At the HSE12s level, a (10-10) slab of Ni6Ge2Si (No. 189) (22.2 Å thick film) (remark: doubtful: it includes the strain energy of another functional's geometry) shows a surface energy σ of 1.98 J m-2.

According to DFT (r2SCAN), tin substituting for vanadium (Sn_V) in Sr2VN3 (No. 15) (1 out of 4) has a substitution energy of 6.06 eV.

At the rVV10 level, NbFeS5 (No. 11) shows a bulk modulus of 44 GPa.

At the rev-vdW-DF2 level, a neutral sodium-on-bismuth antisite (NaBi) in NaSc2BiO6 (No. 146) (40-atom supercell) shows a total spin moment m_s of the cell of 4 Bohr magnetons and a maximum local spin moment of 0.622 Bohr magnetons.

According to DFT (LDA), CuAl2O4 (No. 141) has a density of states within about 0.4 eV of the Fermi energy of 0.723 states/eV per atom and a maximum local spin moment of 0.000 Bohr magnetons.

At the PBEsol+D3(BJ) level, a neutral oxygen self-interstitial (O_i) in Cu6SnO8 (No. 225) (30-site supercell, all Δμ = 0 relative to the elemental phases) (remark: doubtful: it includes the strain energy of another functional's geometry) shows an E_f of 0.50 eV.

At the r2SCAN+SOC level, lead substituting for indium (PbIn) in PdNi4In (No. 216) (1 out of 4) shows a density of states within about 0.4 eV of the Fermi energy of 1.081 states/eV per atom.

According to TM, a (100) film of ZrS (about 9 Å thick, with selenium in place of the outermost sulfur) has a vacuum work function of 3.54 eV.

According to WC, a neutral tantalum vacancy (VTa) in Ta4CoSi (No. 97) (24-atom supercell) has a density of states within about 0.4 eV of the Fermi energy of 0.882 states/eV per atom.

According to DFT (LDA), Cl substituting for O (site 1 of 3) in NaPb2O6I (P21/c) (1 in 24) has a total spin moment m_s of the cell of 1 Bohr magnetons and a maximum local spin moment of 0.185 Bohr magnetons.

According to r2SCAN+D4, LaCu2F6 (C2/m) has a density of states within about 0.2 eV of the Fermi energy of 0.326 states/eV per atom, a spin polarization ratio near the Fermi energy of -100 % and a maximum local spin moment of 0.433 Bohr magnetons.

At the PET-OMAD-S (machine-learned potential) level, WMoGe2 (No. 187) shows an elastic constant C44 of 188.6 GPa, an isotropic Poisson ratio (VRH) of 0.277, a polycrystalline longitudinal sound velocity of 5.422 km/s, a polycrystalline shear wave velocity of 3.012 km/s and a Debye temperature derived from elastic moduli of 400.2 K.

At the hybrid DFT (HSE06) level, a (1 0 1) slab of NbRu3Ge2 (No. 123) (8.6 Å thick film) shows a computed band gap of 0.00 eV.

According to DFT-PBEsol, SrHN (Cmcm) has an average volume per atom of 14.6 Å³/atom.

At the DFT-PBEsol level, a sheet of CdAt2 (No. 166) (4-layer) shows an electron affinity (EA) of 4.35 eV.

At the DFT (r2SCAN) level, a neutral Al vacancy (site 3 of 4) in Al (P31m) (54-atom cell) shows a density of states within about 0.4 eV of the Fermi energy of 0.426 states/eV per atom.

At the hybrid DFT (HSE06) level, potassium substituting for strontium (KSr) (10-fold site) in Sr4OCl6 (No. 186) (1 out of 16) shows a substitution energy of 4.09 eV.

According to MACE-MPA-0 (machine-learned potential), Rh4Co4Hg4Al3Ga (No. 215) has a bulk modulus of 166 GPa.

At the BEEF-vdW level, a sheet of ZrSn2Se6 (No. 148) (1 ML) shows an electron affinity (EA) of 5.95 eV.

At the DFT-PBEsol level, a (1 0 0) slab of HfMoGe (No. 62) (7.0 Å thick film) shows a vacuum work function of 3.35 eV.

According to r2SCAN+D3(BJ), the (010) surface of InAl3P2As2 (Cm) (6.0 Å film) has a surface energy σ of 1.05 J m-2.

At the DFT-PBEsol level, Al2B3P4As (No. 8) (remark: doubtful: it relaxed to a cell whose proportions differ from the given one's by over 8%) shows a density of states within about 0.4 eV of the Fermi energy of 0.134 states/eV per atom.

At the r2SCAN+rVV10 level, SrCaCo4N4 (No. 97) shows an average volume per atom of 14.2 Å³/atom.

At the WC level, Cd substituting for Tl in Na2TlInS4 (P2/m) (1 in 4) (remark: doubtful: it includes the strain energy of another functional's geometry) shows a substitution energy of -0.10 eV.